crystal; space group; system; method; configuration coordinate displacement ΔQ for the +3/+2 transition [amu^½ Å]; max. atomic displacement, +3/+2 [Å]
monoclinic HfO2; P21/c; interstitial Ag, net spin 0 μB at charge +3 and 1 μB at charge +2; HISS; 2.07; 0.12